Calculated properties

| compound | space group | theory | remark | bulk modulus [GPa] |
|---|---|---|---|---|
| HfZrTi4N6 | Cm | MACE-MPA-0 (machine-learned potential) | - | 244 |
| La2Fe3 | P-3m1 | PET-OMat-S (machine-learned potential) | doubtful: it relaxed to a cell whose proportions differ from the given one's by over 8% | 35 |